clean Si-Co-Si trilayer-terminated CoSi₂(111), surface Si atom (bonded to 3 Co and 3 Si, and to O of the adsorbate; 0.1 Å below the adsorbate-free surface's top heavy atom) beside intact adsorbed iPrOH, adsorbate coverage of 0.91 per nm² | RPBE ΔSCF on r2SCAN+rVV10 geometries (remark: its lab check passed, but had no case like this) | BE(Si 2p3/2) relative to the Fermi edge with single-line experimental calibration 99.74 eV | silicon 2p3/2 core-electron binding energy shift (ΔCEBE) from the same level in the substrate 0.25 eV
OH-terminated α-cristobalite SiO₂(101) bearing 4.9 single Si–OH groups per square nanometer, surface O atom (bonded to H and Si, and to Hf of the adsorbate; level with the adsorbate-free surface's top heavy atom) beside the adsorbed product of the step Hf-O-H* + ZnEt2 → Hf-O-ZnEt* + C2H6 (earlier: HfCl4 binds at O-H and loses Cl as HCl, then H2O replaces the grafted group's Cl with OH, releasing HCl (three times)), adsorbate coverage of 0.61 per nm² | r2SCAN on r2SCAN+rVV10 geometries (remark: the product may have lower forms) | Bader charge on O in the ground state -1.47 e | net Bader charge of the core-ionized oxygen atom, core-hole charge included -0.90 e